| Crystal | Symmetry | System | Functional | Remark | Result | measured |
|---|---|---|---|---|---|---|
| Au4Cu5Zn | - | (100) film, about 13 Å thick (on the ordered crystal's own axes), with Hg for the outermost Au | PBEsol | - | mean nearest-neighbor separation 2.582 Å; height difference Δz between the highest and lowest atoms 12.48 Å; nearest-neighbour distance from a substitution site to the rest of the slab 2.614 Å | - |
| orthorhombic Sc5Ga2Si | Fmmm, #69 | - | rev-vdW-DF2 | - | mean density of states in a window of roughly ±0.4 eV centred on E_F 1.152 states/eV per atom | - |
| tetragonal TaPd9Ga2 | I4/mmm, #139 | - | r2SCAN | - | formation enthalpy -0.50 eV/atom | - |
| (110)-oriented tetragonal ordered PbSnS1.5Se0.5 surface | P4mm, #99 | 14.7 Å film | LDA | doubtful: it includes the strain energy of another functional's geometry | E_surf 0.30 J/m² | - |
| triclinic Y6P3TeSe2 | P-1, #2 | S_Se, 1 in 6 | r2SCAN | - | mean density of states in a window of roughly ±0.4 eV centred on E_F 0.318 states/eV per atom | - |
| LaAgInGa | F-43m | (110) surface, 12.6 Å film | HSE06 | doubtful: it includes the strain energy of another functional's geometry | E_surf 0.71 J/m² | - |
| B-type Sc2O3 | C2/m | V substituting for Sc (site 3 of 3), 1 in 12 | revM11 | - | calculated E_LUMO − E_HOMO 9.954 eV; net magnetic moment of the simulation cell (spin only) 2 μB; maximum local spin moment 1.867 μB | - |
| tetragonal Mg2Y3 | P4/mmm, #123 | - | PBEsol | - | formation enthalpy -0.07 eV/atom | - |
| tetragonal ordered Zr0.25Ti0.75Pd3 | P4/mmm, #123 | Zr_Pd⁰ (site 1 of 5), 32-atom cell, from the pure elements | r2SCAN | - | ΔE_f 2.11 eV | - |
| rhombohedral Ca4Ag2AuBi | R-3m, #166 | - | HSE06 | - | calculated E_g 0.00 eV | - |
| triclinic CuWO4 | - | Nb_W, 1 in 4 | HSE06 | not the ground state; doubtful | calculated max. energy gap near E_F 1.273 eV | undoped CuWO4 (P-1): band gap = 2.3 eV |
| (010)-oriented orthorhombic HfTiSi surface | Pnma, #62 | 7.3 Å film | PBEsol | - | E_surf 2.37 J/m² | - |
| CrMo2WPt4Pd4 | Pmm2 | - | WC | - | mean density of states in a window of roughly ±0.4 eV centred on E_F 0.721 states/eV per atom; spin polarisation of the electronic states near the Fermi level 14.94 %; maximum local spin moment 2.457 μB | - |
| rhombohedral Rb2KCu3P2 | R-3m, #166 | - | HSE06 | - | theoretical density 3.725 g/cm^3; mean nearest-neighbor separation 2.724 Å; cell length a 5.957 Å; c lattice constant 20.13 Å; average bond length from P to its 3 closest atoms 2.250 Å | - |
| (100)-oriented tetragonal CrIr2Rh surface | I-4m2, #119 | 5.6 Å film | r²SCAN+rVV10 | - | WF 5.01 eV | - |
| Ta4NbMo3 | Pmmm | neutral Ta-on-Nb antisite, 32-atom cell | PBEsol | - | mean density of states in a window of roughly ±0.4 eV centred on E_F 0.912 states/eV per atom | - |
| hexagonal Hf3Rh3Ni2B | P-62m, #189 | Rh_Ni⁰, 27-atom cell, from the pure elements | PET-OMat-S (machine-learned potential) | - | ΔE_f -0.22 eV | - |
| cubic Sr2FeNiO6 | Fm-3m, #225 | - | HSEsol | - | maximum local spin moment 3.294 μB | - |
| CaNbIr2Al | I-4m2 | (100) surface, 8.3 Å film | r²SCAN+rVV10 | - | WF 3.88 eV | - |
| CsKIn3 | I4/mmm | - | r²SCANh+SOC | doubtful: it includes the strain energy of another functional's geometry | Cs2In3–K2In3 mixing energy (I4/mmm endmembers as reference) 3.025 meV per atom | - |
| chalcopyrite MgGeAs2 | - | Nb_Mg, 1 in 10 | DD-RSH-CAM | doubtful | calculated max. energy gap near E_F 0.535 eV | - |
| Cu7GaSi2 | I4/mmm | Pb substituting for Ga, 1 in 5 | r²SCAN+SOC | doubtful: it includes the strain energy of another functional's geometry | substitution energy E_sub 1.03 eV | - |
| PtIn5 | C2/m | Tl substituting for In (site 3 of 4), 1 in 20 | HISS | doubtful | mean density of states in a window of roughly ±0.4 eV centred on E_F 0.184 states/eV per atom | - |
| Au3In5Sn | P3m1 | neutral Au-on-In antisite (site 1 of 5), 36-atom cell, from the pure elements | PBEsol | - | ΔE_f 0.39 eV | - |
| (010)-oriented monoclinic Sc6GeSe2S3 surface | C2/m, #12 | 16.8 Å film | PBEsol | - | E_surf 1.01 J/m² | - |
| Ti3VC2P2 | P3m1 | W substituting for V, 1 in 4 | rev-vdW-DF2 | - | mean density of states in a window of roughly ±0.4 eV centred on E_F 0.421 states/eV per atom | - |
| monoclinic ordered PtSe1.5Te0.5 | C2/m, #12 | nanosheet, 1 layer | r2SCAN | - | calculated E_g 1.04 eV | - |
| orthorhombic Y2LuSc3Pd6 | Immm, #71 | - | PET-OMAD-S (machine-learned potential) | - | G_H 27.21 GPa; E_Hill 75.00 GPa; frequency of the highest optical mode at Γ in the computed cell 215.7 cm-1; YScPd2–LuScPd2 mixing energy (Fm-3m endmembers as reference) 2.988 meV per atom; Poisson's ratio (Voigt–Reuss–Hill average) 0.378; longitudinal sound speed in the polycrystalline material 4.106 km/s | - |
| rhombohedral CsScS2 | R3m, #160 | V_S⁰ (site 1 of 2), 28-atom cell, from the pure elements | r²SCAN+rVV10 | - | ΔE_f 4.94 eV | - |
| orthorhombic LaPtSi2 | Cmcm, #63 | - | PBEsol | - | mean density of states in a window of roughly ±0.4 eV centred on E_F 0.364 states/eV per atom; G_H 63.69 GPa; E_Hill 163.9 GPa; Poisson's ratio (Voigt–Reuss–Hill average) 0.286; longitudinal sound speed in the polycrystalline material 5.024 km/s; isotropic aggregate V_S 2.748 km/s | - |
| tetragonal ScAg8 | I4/mmm, #139 | - | r2SCAN | - | cell volume per atom 17.7 Å^3/atom | - |
| Ta2W3 | - | (001) film, about 8 Å thick ({100} on the underlying cubic axes) | HSE06 | - | calculated E_g 0.00 eV | - |